According to r2SCAN+rVV10, the band of the Si-O stretch of O bonded to Hf and Si (mixed with the C-C stretch of CH3 bonded to C; one mode per cell) at the reacting site after the step O-H* + Hf(NEt2)4 → O-Hf(NEt2)3* + HNEt2 on OH-terminated α-cristobalite SiO2(101) with 4.9 single Si-OH groups per nm² (1.6 nm² supercell) (remark: not checked against measurements; the product may have lower forms) has an infrared band strength per cell for out-of-plane polarisation of 67 km/mol. According to r2SCAN on HSE06 geometries, a Mn-on-Si substitution in Si2N2O (space group No. 36) (charge 0, spin 3/2, about C1 symmetry, nucleus: N with 2 Si at 1.71 to 1.72 Å and 1 Mn at 1.82 Å, 1.82 Å from the atom with the most spin) (remark: in a test radical the isotropic part was over 25% off the all-electron value) has a ¹⁴N Fermi contact hyperfine constant of -3.00 MHz and a ¹⁴N dipolar HFCC A_dip (A∥ = A_iso + 2A_dip) of -1.32 MHz. At the r2SCAN+rVV10 with HSE06 band edges level, interstitial P in Ge4Se3S (space group P-1) (an ordered alloy, with the pure elements as reservoirs) (remark: a lower state may be missing; not checked against measurements) shows an E_form (EF at midgap) of 1.02 eV and a most stable charge state with the Fermi level at midgap of -1 e. At the ωB97M-V/C-PCM//B3LYP-D4 level, hydrolytic cleavage of the silicon–carbon bond of the low-k organosilicate model compound Si(OH)3-CH3 by H3O⁺ in aqueous acid (dissociative reaction path, 1 M etchant, 6 added explicit waters) (remark: this method missed its lab check; the change with temperature is unreliable; probably too high, as the hydronium must stay beside the bond) shows a log₁₀(k_TST/s⁻¹) per bond (80 °C, [etchant] = 1 M) of -14.4 and a log₁₀(k_TST/s⁻¹) per bond (160 °C, [etchant] = 1 M) of -11.2. At the DFT-r2SCAN level, ZrSi2 (space group Cmcm) (C49 structure, axes c < a < b, in tension along [100], other stresses relaxed) (remark: past the first instability in r2SCAN) shows a lateral strain in the [010] direction at 25% elongation of -8.6 %. At the RPBE//r2SCAN+rVV10 level, the reaction B(CH3)3(g) → B(CH3)2* + CH3* (dissociative adsorption) at neighbouring atoms of two dimers in one row (bare Si and bare Si) on Si(001)-(2×1) with all other surface sites capped by H (surface cell area 2.36 nm²) (remark: r2SCAN+rVV10 missed its lab check on barriers) shows an Ea from the adsorbed state of 0.22 eV, an ETS relative to separated reactants of 0.38 eV, a reverse barrier height Eb,rev of 1.97 eV and an overall energy barrier (largest rise from any state to a later one) of 0.38 eV. At the DFT-r2SCAN level, a complex of a F-on-O substitution and a Hf-on-Al substitution in α-Al2O3 (space group No. 167) (charge state -2) shows an average net Bader charge of 2 oxygen atoms at a distance of 2.7 Å from the defect centre of -1.67 e, a q_Bader(Al) for one atom 2.7 Å from the defect center of 2.52 e, a q_Bader(O) for one atom 3.0 Å from the defect center (lower of 2 distinct values at this distance) of -1.67 e, a Bader charge of one O atom 3.0 Å from the defect center (higher value of the 2 types at that distance) of -1.59 e, a q_Bader(O) for one atom 3.1 Å from the defect center of -1.70 e and an average net Bader charge of 2 oxygen atoms at a distance of 3.2 Å from the defect centre of -1.70 e. At the DFT-r2SCAN level, interstitial H in non-crystalline In-Si oxide of metal ratio In:Si = 5:1 (defect charge -1, hydroxyl bridging Si and In via its O, with bonds of 1.68 and 2.30 Å respectively, H to next O 2.1 Å) (remark: a learned potential made the glass; this method's wavenumbers just missed their lab check) shows an O-H stretching frequency in the harmonic approximation of 3499 cm⁻¹, an O–H bond distance of 0.978 Å and a net atomic charge of H from Bader analysis of 0.64 e. According to B3LYP-D4/C-PCM, the first intermediate in the aqueous cleavage of the In-O bond of In(OH)2(H2O)-OSi(OH)3 (a cluster model of a silicate of In) by H2O2 (keeping its O-O bond) (3 further explicit waters, etchant at 1 mol/L, a path on which the metal first binds the new group; at this point: with the bond whole and a new group other than water on the metal) has an In–O distance to the leaving group of 2.136 Å. At the r2SCAN on HSE06 geometries level, a complex of a Ge-on-La substitution and a native O interstitial in hexagonal La2O3 (space group No. 164) (charge +2, spin 1/2, about C1 symmetry, nucleus: O with 4 La at 2.35 to 2.41 Å and 1 O at 2.57 Å, 2.57 Å from the atom with the most spin) (remark: in a test radical the isotropic part was over 25% off the all-electron value) shows a ¹⁷O hyperfine coupling (Axx + Ayy + Azz)/3 of -10.5 MHz and a ¹⁷O dipolar hyperfine coupling T (A∥ = a_iso + 2T) of -9.54 MHz. According to r2SCAN ΔSCF, an In atom (with a share of the trapped electrons; neighbours O at 2.13, 2.14, 2.37 and 2.54 Å; nearest metal In at 2.88 Å; 3.0 Å from the defect) at interstitial H (charge -1; as a hydroxyl; nearest metals Zn at 2.4 Å, Zn at 2.6 Å, Ga at 2.7 Å, In at 2.7 Å and In at 3.0 Å) in non-crystalline In–Ga–Zn oxide with [In]:[Ga]:[Zn] = 3:2:1 (remark: not checked against measurements; a learned potential made the glass; metals trap two of the electrons, and in HSE06 such forms are almost never as stable as charge +1; includes a lasting rearrangement of the glass; without the cell's charged background, about 0.2 eV higher per unit of positive charge) has a core-electron binding energy shift ΔCEBE of In 3d from the In mean in the defect-free film of 0.09 eV. According to r2SCAN+rVV10, Ge(110), with one H on each top Ge atom, after adsorbing 4.4 O per nm² (1.36 nm² cell) (remark: this method missed its lab check on level shifts) has a vacuum level shift relative to the unmodified surface, referenced to the electrostatic potential deep in the slab of 0.81 eV. According to DD-PBE0 on r2SCAN geometries, an extra Rh atom in amorphous Si2N2O (charge +1, Fermi level at mid-gap, mean over cells' lowest sites) (remark: not checked against measurements; a learned potential made the glass; the guest binds to a flaw of the glass in some cells) has an E_sol (ref. free Rh atom) of -1.88 eV. At the r2SCAN+rVV10 level, the reaction SiH4 → SiH3* + H* (dissociative adsorption) on bare Ni(111) surface (surface cell area 0.83 nm²) (remark: this method missed its lab check on barriers; no saddle was found) shows an energy barrier measured from the start of the path of 0.00 eV. At the r2SCAN on r2SCAN+rVV10 geometries level, a Hf atom (bonded to 4 Cl, and to C of the surface) of intact adsorbed HfCl4 on adsorbate-free 4H-SiC(11-20) surface (θ = 0.93 nm⁻²) shows a Hf Bader charge (ground state) of 2.30 e. At the level of a collision-limit estimate on r2SCAN-D4//PBE0-D3(BJ), the gas-phase reaction Cu(C5Me5)2 → Cu(C5Me5) + C5Me5 (remark: not checked against measurements; the functionals disagree widely) shows an upper-limit estimate of log10(k∞ / s⁻¹) at T = 200 °C of -9.5, an upper-limit estimate of log10(k∞ / s⁻¹) at T = 300 °C of -4.5 and an upper-limit estimate of log10(k∞ / s⁻¹) at T = 400 °C of -1.0.